Computed values

With LAK on r2SCAN geometries, we obtain for an O atom (bonded to 3 In and 1 Zn; 3.82 Å from the defect) at interstitial H (charge -1; as a hydroxyl; nearest metals In at 2.5 Å, Zn at 2.6 Å, In at 2.6 Å, Ga at 2.8 Å and Zn at 2.8 Å) in InGaZnO4 quenched into the amorphous state at 3 K ps⁻¹ (remark: such values missed their lab check; a learned potential made the glass; it may ionize in a larger cell; metals trap two of the electrons, and in HSE06 such forms are almost never as stable as charge +1) a quadrupole coupling C_Q of ¹⁷O of 2.04 MHz.